{"formula": "Ni(CO)4* ⟶ Ni(CO)3* + CO* on Ni/Si-terminated NiSi(111) with a CH3 areal density of 3.5 per nm²", "case": "in-plane cell area 1.16 nm²", "xc": "harmonic transition-state theory on r2SCAN+rVV10//rev-vdW-DF2", "remark": "the same calculation in rev-vdW-DF2 missed its lab check on clean surfaces' barriers; the layer rearranges into a higher form than its reference, and a lower one may exist; may be too fast, as any rise to the separated fragments isn't counted", "log10 of the forward rate constant in s⁻¹ (200 °C)": 7.8, "log10 of the forward rate constant in s⁻¹ (300 °C)": 8.5, "log10 of the forward rate constant in s⁻¹ (400 °C)": 8.9, "log10 of the reaction probability per collision from the gas (300 °C, if the layer doesn't block it)": -4.3}
{"formula": "the reaction cyclo[CH(SiH)CHCHCHCH]* → cyclo[CH(Si)CHCHCHCH]* + H* on Si-terminated HfSi(210) (axes b < c < a)", "xc": "harmonic transition-state theory on optB88-vdW//rev-vdW-DF2", "remark": "the same calculation in rev-vdW-DF2 missed its lab check on barriers", "log10 of the forward rate constant in s⁻¹ (200 °C)": 6.4, "log10 of the forward rate constant in s⁻¹ (300 °C)": 7.6, "log10 of the forward rate constant in s⁻¹ (400 °C)": 8.5, "log10 of the backward rate constant in s⁻¹ (300 °C, per site at unit coverages)": 11.1}